First-principles data

isolated Ag⁰–Au⁰ atom pair, lowest state found, impact parameter b = 0, vs. Ecm by scalar-relativistic CCSD(T) (remark: not checked against measurements) -> distance of closest approach at 1 eV 2.006 Å, distance of closest approach at 3 eV 1.915 Å, distance of closest approach at 10 eV 1.742 Å, distance of closest approach at 30 eV 1.526 Å, distance of closest approach at 100 eV 1.253 Å, distance of closest approach at 300 eV 0.998 Å
isolated V⁰–In⁰ atom pair, lowest state found, impact parameter b = 0, vs. Ecm by scalar-relativistic LDA (remark: not checked against measurements) -> distance of closest approach at 1 eV 1.950 Å, distance of closest approach at 3 eV 1.843 Å, distance of closest approach at 10 eV 1.630 Å, distance of closest approach at 30 eV 1.381 Å, distance of closest approach at 100 eV 1.092 Å, distance of closest approach at 300 eV 0.833 Å
isolated F⁰–Ge⁰ atom pair, lowest state found, impact parameter b = 0, vs. Ecm by scalar-relativistic ωB97M-V (remark: not checked against measurements) -> distance of closest approach at 1000 eV 0.4136 Å, distance of closest approach at 3000 eV 0.2695 Å
an isolated pair of neutral B and C atoms, lowest electronic state found, head-on collision, by centre-of-mass energy by scalar-relativistic MP2 (remark: not checked against measurements) -> distance of closest approach at 1 eV 1.050 Å, distance of closest approach at 3 eV 1.006 Å, distance of closest approach at 100 eV 0.4921 Å, distance of closest approach at 300 eV 0.3152 Å, distance of closest approach at 1000 eV 0.1768 Å, distance of closest approach at 3000 eV 0.0878 Å
isolated Br⁰–Ag⁰ atom pair, lowest state found, impact parameter b = 0, vs. Ecm by scalar-relativistic CCSD(T) (remark: not checked against measurements) -> distance of closest approach at 1 eV 1.841 Å, distance of closest approach at 3 eV 1.760 Å, distance of closest approach at 10 eV 1.597 Å, distance of closest approach at 30 eV 1.385 Å, distance of closest approach at 100 eV 1.126 Å, distance of closest approach at 300 eV 0.900 Å
an isolated pair of neutral B and Br atoms, lowest electronic state found, head-on collision, by centre-of-mass energy by scalar-relativistic LDA (remark: not checked against measurements) -> distance of closest approach at 1 eV 1.344 Å, distance of closest approach at 3 eV 1.297 Å, distance of closest approach at 10 eV 1.186 Å, distance of closest approach at 30 eV 1.019 Å, distance of closest approach at 100 eV 0.775 Å, distance of closest approach at 300 eV 0.549 Å
an isolated pair of neutral Ca and Os atoms, lowest electronic state found, head-on collision, by centre-of-mass energy by scalar-relativistic CCSD(T) (remark: not checked against measurements) -> distance of closest approach at 300 eV 0.846 Å
isolated Be⁰–Au⁰ atom pair, lowest state found, impact parameter b = 0, vs. Ecm by scalar-relativistic r2SCAN (remark: not checked against measurements) -> distance of closest approach at 1000 eV 0.3968 Å, distance of closest approach at 3000 eV 0.254 Å
isolated Zn⁰–Br⁰ atom pair, lowest state found, impact parameter b = 0, vs. Ecm by scalar-relativistic LDA (remark: not checked against measurements) -> distance of closest approach at 1000 eV 0.587 Å, distance of closest approach at 3000 eV 0.4087 Å
isolated V⁰–Mn⁰ atom pair, lowest state found, impact parameter b = 0, vs. Ecm by scalar-relativistic r2SCAN (remark: not checked against measurements) -> distance of closest approach at 300 eV 0.686 Å, distance of closest approach at 1000 eV 0.507 Å, distance of closest approach at 3000 eV 0.3414 Å
isolated Ne⁰–Kr⁰ atom pair, lowest state found, impact parameter b = 0, vs. Ecm by scalar-relativistic r2SCAN (remark: this method missed its lab check on noble gases' repulsion below 80 eV) -> distance of closest approach at 1 eV 2.205 Å, distance of closest approach at 3 eV 1.912 Å, distance of closest approach at 10 eV 1.568 Å, distance of closest approach at 30 eV 1.218 Å, distance of closest approach at 100 eV 0.898 Å, distance of closest approach at 300 eV 0.676 Å
isolated Cl⁰–Te⁰ atom pair, lowest state found, impact parameter b = 0, vs. Ecm by scalar-relativistic LDA (remark: not checked against measurements) -> distance of closest approach at 1 eV 1.791 Å, distance of closest approach at 3 eV 1.726 Å, distance of closest approach at 10 eV 1.586 Å, distance of closest approach at 30 eV 1.386 Å, distance of closest approach at 100 eV 1.106 Å, distance of closest approach at 300 eV 0.833 Å
isolated Zr⁰–Os⁰ atom pair, lowest state found, impact parameter b = 0, vs. Ecm by scalar-relativistic ωB97M-V (remark: not checked against measurements) -> distance of closest approach at 300 eV 0.942 Å, distance of closest approach at 1000 eV 0.711 Å, distance of closest approach at 3000 eV 0.522 Å
an isolated pair of neutral Cr and Rb atoms, lowest electronic state found, head-on collision, by centre-of-mass energy by scalar-relativistic LDA (remark: not checked against measurements) -> distance of closest approach at 1 eV 2.095 Å, distance of closest approach at 3 eV 1.873 Å, distance of closest approach at 10 eV 1.591 Å, distance of closest approach at 30 eV 1.323 Å, distance of closest approach at 100 eV 1.040 Å, distance of closest approach at 300 eV 0.805 Å
isolated He⁰–B⁰ atom pair, lowest state found, impact parameter b = 0, vs. Ecm by scalar-relativistic PBE0 (remark: not checked against measurements) -> distance of closest approach at 1000 eV 0.0921 Å
isolated Mn⁰–Zr⁰ atom pair, lowest state found, impact parameter b = 0, vs. Ecm by scalar-relativistic MP2 (remark: not checked against measurements; far from CCSD(T), as second order isn't enough) -> distance of closest approach at 30 eV 1.184 Å